First-principles data

formula & symmetry & system & theory & remark & result & experiment \\
\hline
Ga$_{4}$InAsPSb$_{3}$ & P1 & - & DFT-r2SCAN & doubtful: the gap is so narrow that the bands may be inverted & hole mass (harmonic mean over directions) 0.060 m_e & - \\
TiPb$_{4}$Ba$_{2}$O$_{8}$ & I4/mmm & - & LAK & - & mean electron effective mass 0.49 electron masses & - \\
CdMgTe$_{2}$ & R3m & - & DFT-r2SCAN & - & hole mass (harmonic mean over directions) 0.320 m_e & - \\
BaLaAlO4 & I4mm & - & DFT-PBEsol & - & calculated smallest direct gap 2.787 eV & - \\
CoMnGe & P6$_{3}$/mmc & -1.5% uniaxial strain along [11-20] & MACE-MPA-0 (machine-learned potential) & - & volume 12.5 Å³ per atom & - \\
Sc2InGaO6 & R3 & - & DFT-PBEsol & - & bulk modulus 185 GPa & - \\
CuNbO3 & P21/c & +2% biaxial strain in the (001) plane & GW (G₀W₀@r2SCAN) & - & calculated band gap 1.36 eV & unstrained CuNbO3 (monoclinic, C2/m): band gap = 2.0 eV \\
AlBiB$_{2}$O$_{6}$ & C2 & - & DFT-PBEsol & - & mean electron effective mass 0.85 electron masses & - \\
BiRhBaO$_{6}$ & P$\bar{3}$1c & - & vdW-DF-C09 & - & calculated band gap 0.00 eV & - \\
Ti$_{2}$WCr$_{3}$C$_{6}$ & C2/m & -3% uniaxial strain along [010] & BEEF-vdW & doubtful & energy relative to the unstrained cell 8.973 meV/atom; uniaxial stress, positive in tension -10.22 GPa & - \\
V$_{2}$CaSrO$_{7}$ & C2 & - & DFT-r2SCAN & - & hole mass (harmonic mean over directions) 3.175 m_e; shear modulus (Hill average) 26.99 GPa; Young's modulus (Hill average) 71.73 GPa; Poisson's ratio (Hill average) 0.329; longitudinal speed of sound in a polycrystal 5.635 km/s & - \\
Pb2Cd2SSe3 & Cm & at 4.5 GPa & DFT-PBEsol & doubtful: the gap is so narrow that the bands may be inverted & mean electron effective mass 0.20 electron masses & - \\
Al$_{2}$PtCo$_{3}$Ir$_{2}$ & Pmmm & +1% biaxial strain in the (001) plane, other dimensions held & PET-OMat-S (machine-learned potential) & - & energy relative to the unstrained cell 3.228 meV/atom; mean in-plane stress, positive in tension 3.865 GPa & - \\
SnFeRuZr & F$\bar{4}$3m & - & DFT-r2SCAN & - & volume 15.9 Å³ per atom & - \\
YGaN2 & R-3m & - & DFT (LDA) & - & volume 11.5 Å³ per atom & - \\
AlGeP & P3m1 & - & DFT-PBEsol & - & elastic constant C13 38.80 GPa; elastic constant C33 161.6 GPa; elastic constant C44 40.48 GPa; median energy of the optical transitions 4.022 eV; Poisson's ratio (Hill average) 0.254; Vickers hardness (empirical estimate) 7.082 GPa & - \\
ZrRuAs & P-62m & - & DFT-r2SCAN & - & volume 16.4 Å³ per atom & - \\
SnSi$_{3}$ & P$\bar{4}$m2 & - & MN15 & - & calculated band gap 1.79 eV & - \\
KBaP & F-43m & +2.4% biaxial strain in the (110) plane, other dimensions held & DFT-HSE06 & doubtful & hole mass (harmonic mean over directions) 1.328 m_e & - \\
SrCuSF & P4/nmm & - & M08-SO & - & onset of strong absorption (10 per μm) 5.988 eV; reflectance at 589 nm 11.04 %; refractive index at 589 nm 1.995; extinction coefficient at 589 nm 0.000; refractive index at 193 nm 2.582; extinction coefficient at 193 nm 0.269 & - \\
In$_{2}$ZrTi$_{3}$C$_{2}$ & P$\bar{3}$m1 & - & DFT-r2SCAN & - & formation energy -0.81 eV per atom & - \\
MoNb$_{2}$O$_{8}$ & Cmm2 & - & DFT-PBEsol & - & volume 13.9 Å³ per atom & - \\
MnN$_{2}$Se$_{2}$ & P$\bar{3}$m1 & - & DFT (LDA) & - & net magnetic moment 0.56 μB per atom & - \\
Au$_{2}$KCsCl$_{8}$ & C2 & +3% shear strain between [010] and [001] & DFT-r2SCAN & doubtful & hole mass (harmonic mean over directions) 6.577 m_e & - \\
CrTi$_{3}$C$_{4}$ & R$\bar{3}$m & - & SevenNet-0 (machine-learned potential) & - & lowest optical phonon at the zone centre (negative if imaginary) 112.7 cm⁻¹ & - \\
Ag$_{4}$Cu$_{4}$Ir & I4/mmm & - & optB88-vdW & - & density of states within about 0.2 eV of the Fermi level 0.395 states/eV per atom & - \\
Hf$_{2}$SiGeO$_{8}$ & Cmmm & - & DFT-PBEsol & - & volume 10.5 Å³ per atom & - \\
Ti$_{2}$SnSrO$_{6}$ & R3 & - & MACE-MPA-0 (machine-learned potential) & doubtful: it relaxed to a cell whose proportions differ from the given one's by over 8% & bulk modulus 57 GPa & - \\
Sc$_{2}$YGe$_{4}$ & Immm & on the lattice of YSc2Si4 & DFT-PBEsol & - & elastic Debye temperature 382.5 K & - \\
CsRbV2N4 & F-43m & -1.2% biaxial strain in the (001) plane & HSE12 & - & calculated smallest direct gap 1.546 eV & - \\
URhGa₅ & P4/mmm, #123 & - & DFT-PBEsol & - & density of states within about 0.2 eV of the Fermi level 0.657 states/eV per atom & - \\
NiPt$_{5}$Co$_{4}$ & P2/m & - & PET-OMat-S (machine-learned potential) & without LO-TO splitting & highest zone-center phonon frequency 237 cm⁻¹ & - \\